First-principles data

DFT (r2SCAN) predicts that the (001) surface of LiCaGe2 (Pnma) has a work function of 3.51 eV.
DFT (r2SCAN) predicts that the (101) tetragonal Ta<sub>4</sub>NiGa surface (P4/mcc) (no spin) has a work function of 4.30 eV.
DFT (r2SCAN) gives the (103) tetragonal ScTi<sub>2</sub>Co<sub>3</sub> surface (P4/mmm) a work function of 4.06 eV.
DFT (r2SCAN) gives the (103) surface of Zr3Co2Zn (P4/mmm) a work function of 3.87 eV.